Computed values

Crystal; System; Functional; Remark; net per-cycle Si growth at 100 °C [atoms/nm²]; net per-cycle Ti growth at 100 °C [atoms/nm²]; net per-cycle Si growth at 200 °C [atoms/nm²]; net per-cycle Ti growth at 200 °C [atoms/nm²]
thermal ALD of TiSi2 on Si-terminated C54-TiSi2(111) from Ti(N(CH3)2)2Cl2, then SiH3N(CH3)2; doses: 10 Pa for 2 s then 100 Pa for 10 s, with 5 s purges; a mean-field microkinetic model on rev-vdW-DF2 (worse than guessing on published processes); "this model missed its lab check; growth from the precursor alone may be false; the model has no sink for the precursor's carbon, so any that stays limits growth; saturation is unsure, as dense layers rebuild the surface; no growth of TiSi2, with solid SiC favoured; that may be false, as this functional puts deposition too far uphill"; 0.00; 0.00; 0.00; 0.00